* Li$_2$P$_3$ (C2/m, #12): HSE06 calculated VBM–CBM gap 1.50 eV
* ordered Zr$_{0.5}$Ti$_{0.5}$Cu (Amm2, #38): PET-OMAD-S (machine-learned potential) minimum optical phonon frequency ω$_{min}$ at the Γ point (imaginary modes negative) 116.7 cm⁻¹